Computed values

Compound	System	Theory	Remark	Log10 of the uptake rate on Cu(111) over that on dried SiO2 (150 °C)	Log10 of the uptake rate on Cu(111) over that on dried SiO2 (250 °C)	Log10 of the uptake rate on Cu(111) over that on dried SiO2 (350 °C)
bare Cu(111) versus dried amorphous SiO2, with strained, exposed Si and 1.4 free OH per nm²	initial uptake of (cyclopentadienyl)tris(dimethylamido)hafnium with no inhibitor, precursor supplied at 10 Pa	transition-state theory on rev-vdW-DF2//r²SCAN+rVV10 (no better than guessing on published processes)	this method missed its lab check on sticking probabilities; first steps on ideal surfaces, not a film's selectivity; one patch of a glass that a learned potential made; the slab has a lower form; this approach missed its lab check on selectivity; uptake on Cu(111) may be too high; uptake on dried SiO2 may be too high	-1.6	-2.5	-3.1